Computed values

Formula; Space group; System; Theory; Result; expt.
Ta7W; Cmmm, No. 65; ε_[100] = -2%, uniaxial; DFT-r2SCAN; "lattice constant a 6.447 Å; lattice constant b 13.28 Å; lattice constant c 3.308 Å; density 17.00 g/cm³; mean distance to the nearest neighbour 2.824 Å; shortest distance from W to its first shell of neighbours 2.803 Å"; -
Si2Ti2Zr; P4/mbm, No. 127; ε_[001] = -3%, uniaxial; DFT-r2SCAN; "lattice constant a 6.982 Å; lattice constant c 3.289 Å; density 5.036 g/cm³; mean distance to the nearest neighbour 2.566 Å; shortest distance from Zr to its first shell of neighbours 2.772 Å; longest distance from Zr to its first shell of neighbours 3.289 Å"; -
Na2NiPbO4; P2/m; -; DFT-r2SCAN; "lattice constant a 5.441 Å; lattice constant b 3.235 Å; lattice constant c 5.671 Å; density 6.580 g/cm³; mean distance to the nearest neighbour 2.187 Å; β of the conventional cell 108.1 °"; -
B4CoNi7; Amm2, No. 38; -; DFT-PBEsol; "lattice constant a 6.952 Å; lattice constant b 4.199 Å; lattice constant c 6.962 Å; density 8.383 g/cm³; mean distance to the nearest neighbour 2.083 Å; shortest distance from Ni to its first shell of neighbours 2.101 Å"; -
GaIn6N7; R3, No. 146; -; DFT-r2SCAN; "lattice constant a 9.220 Å; lattice constant c 8.544 Å; density 6.785 g/cm³; mean distance to the nearest neighbour 2.089 Å; shortest distance from Ga to its first shell of neighbours 1.973 Å; longest distance from Ga to its first shell of neighbours 1.975 Å"; -
AsB6P3Sb2; P3m1, No. 156; -; DFT-r2SCAN; "lattice constant a 3.415 Å; lattice constant c 16.78 Å; density 4.667 g/cm³; mean distance to the nearest neighbour 2.021 Å"; -
AmClO; P4/nmm, No. 129; ε_[110] = +1.5%, uniaxial; DFT-PBEsol; "lattice constant a 3.975 Å; lattice constant c 6.620 Å; density 9.353 g/cm³; mean distance to the nearest neighbour 2.536 Å; shortest distance from O to its first shell of neighbours 2.300 Å; longest distance from O to its first shell of neighbours 2.300 Å"; "unstrained AmClO (P4/nmm): a = 4 Å; unstrained AmClO (tetragonal, P4/nmm): density 8.96 g/cm³ (298 K)"
MgPbSnTe3; Imm2, No. 44; -; DFT-HSE06; "lattice constant a 4.423 Å; lattice constant b 6.343 Å; lattice constant c 13.30 Å; density 6.525 g/cm³; mean distance to the nearest neighbour 3.047 Å; shortest distance from Sn to its first shell of neighbours 3.077 Å"; -